First-principles data

LiPbRhZr (space group F-43m, no. 216) was studied in PBEsol, where its Hill-averaged shear modulus GH equals 58.42 GPa, its Young's modulus (Voigt–Reuss–Hill average) equals 151.9 GPa, its C11 equals 178.3 GPa, its C12 equals 101.2 GPa and its C44 equals 77.19 GPa. Nb2RhCo3 (space group R-3m) was studied in MACE-MPA-0 (machine-learned potential), where its Hill-averaged shear modulus GH equals 75.70 GPa, its Young's modulus (Voigt–Reuss–Hill average) equals 204.8 GPa, its C11 equals 341.5 GPa, its C12 equals 188.9 GPa, its C13 equals 175.3 GPa and its C33 equals 324.4 GPa. Co4Ru3Sn2 (space group P-3m1, no. 164) was studied in PET-OMat-S (machine-learned potential) (remark: not the ground state), where its Hill-averaged shear modulus GH equals 45.79 GPa, its Young's modulus (Voigt–Reuss–Hill average) equals 126.6 GPa, its C11 equals 272.5 GPa, its C12 equals 177.4 GPa, its C13 equals 100.7 GPa and its C33 equals 314.0 GPa. Within MACE-MPA-0 (machine-learned potential), HfMo3N6V2 (space group P3m1, no. 156) is found to have a Hill-averaged shear modulus GH of 150.5 GPa, a Young's modulus (Voigt–Reuss–Hill average) of 392.4 GPa, a C11 of 503.6 GPa, a C12 of 214.8 GPa, a C13 of 236.7 GPa and a C33 of 634.4 GPa.